DFT results

| crystal | symmetry | method | energy spacing of the two uppermost valence bands [eV] |
|---|---|---|---|
| LuBr3 | R-3 | r2SCAN+rVV10 | 0.06 |
| AlCa3N3 | Cmce | DFT-r2SCAN | 0.15 |